DFT (PBEsol) run on Mn2Sb in P4/nmm, (100) surface, 3.9 Å film (remark: not the ground state) finished: magnetic moment per atom = 2.25 μB per atom
DFT (PBEsol) run on Co3Cu2 in C2/m, (001) surface, 7.9 Å film finished: magnetic moment per atom = 0.97 μB per atom
PBE+D3(BJ) run on VPBr in P3m1, sheet, 2 layers finished: magnetic moment per atom = 0.33 μB per atom
PW91 run on β-FeB in Pnma, (001) surface, 8.0 Å film finished: magnetic moment per atom = 0.84 μB per atom
DFT (PBEsol) run on MnTe in P63/mmc, (11-20) surface, 8.3 Å film (remark: not the ground state) finished: magnetic moment per atom = 1.93 μB per atom
optB88-vdW run on CoPdGe in P4/nmm, (100) surface, 5.4 Å film finished: magnetic moment per atom = 0.29 μB per atom
DFT (PBEsol) run on VHfZrNbO8 in I-4 finished: magnetic moment per atom = 0.17 μB per atom
DFT (PBE) run on Fe2CoNiB2 in Fmm2, (110) surface, 3.6 Å film finished: magnetic moment per atom = 0.98 μB per atom